Calculated properties

crystal & space group & functional & formation energy per atom [eV per atom] \\
\hline
AgCuGaAlTe4 & I-4 & hybrid DFT (HSE06) & -0.45 \\